According to r²SCAN, cubic Gd3YNi4Sb4 (P-43m) (at a pressure of 12 GPa) has a volume of 19.4 Å^3/atom.

According to PBE0@PBE, InAlPAs (R3m) (-1% biaxial strain in the (0001) plane) has a calculated lowest direct bandgap of 2.154 eV.

According to LDA, hexagonal CrCoAs (P-62m) (remark: not the ground state) has a magnetic moment per atom of 0.95 μ_B/atom.

According to SevenNet-0 (machine-learned potential), NbWMo2 (Fm-3m) (remark: without LO-TO splitting) has a maximum zone-center phonon frequency (no LO-TO splitting) of 154 cm-1.

At the SevenNet-l3i5 (machine-learned potential) level, monoclinic MgZnO2 (Pm) shows an E_form of -2.02 eV atom⁻¹.

According to GGA-PBEsol, L12 TiPt3 (Pm-3m) (+1% biaxial strain in the (110) plane) (remark: doubtful: the k-mesh, or the interpolation on it, may be too coarse) has a DOS within ~0.2 eV of EF of 0.372 states/eV per atom.

According to rev-vdW-DF2, monoclinic Sn3Ge3SeS2Te3 (Cm) (remark: doubtful: it includes the strain energy of another functional's geometry) has an E_form of -0.33 eV atom⁻¹.

According to GFN1-xTB (tight binding), monoclinic Bi3SbTe6 (Cm) (biaxial ε∥ = -1%, (100) plane) has a volume of 30.0 Å^3/atom.

According to GGA-PBEsol, trigonal Ta2NbGe3 (P-3m1) has a lowest ω_opt(Γ) (< 0 if imaginary) of 86.15 cm-1.

According to GGA-PBEsol, monoclinic Y2Sc2AlN5 (Cm) (-2.4% [100] uniaxial strain) has a directional harmonic mean hole mass ⟨1/mh*⟩⁻¹ of 0.468 m_e, a strain energy per atom of 7.400 meV atom⁻¹ and a uniaxial stress σ (positive in tension) of -8.225 GPa.

According to EAM (force field), cubic CuZr (Pm-3m) (+2% biaxial strain parallel to (111), zero out-of-plane strain) has a strain energy per atom of 11.51 meV atom⁻¹ and a mean in-plane stress σ∥ (positive = tensile) of 5.258 GPa.

According to LDA, trigonal In2GaAsSb2 (P3m1) has an E_form of -0.13 eV atom⁻¹.

According to GGA-PBEsol, monoclinic Mn2GeMoO7 (Cm) (biaxial ε∥ = -2%, (001) plane) has a magnetic moment per atom of 0.91 μ_B/atom.

At the PET-MAD-S 1.6 (machine-learned potential) level, LiZnF3 (Cmcm) (remark: without LO-TO splitting) shows a maximum zone-center phonon frequency (no LO-TO splitting) of 463 cm-1.

At the MACE-MPA-0 (machine-learned potential) level, Sr2RuSnO6 (P4/mmm) shows an E_form of -2.09 eV atom⁻¹.

According to GGA-PBEsol, tetragonal LaBi2O4Cl (P4/mmm) (+0.75% shear, axes [110] and [001]) has an average nearest-neighbor distance of 2.409 Å, a shortest bond length from La to its first coordination sphere of 2.474 Å and a longest La–neighbour distance in the first coordination sphere of 2.477 Å.